According to HSE06+D3, hafnium tin selenide (Hf2SnSe6) in R-3 has an atomic volume of 26 Å3/atom.
At the SCAN level, the Ni-Au compound NiAu2 in Cmmm (Amm2 configuration) shows an atomic volume of 15 Å3/atom.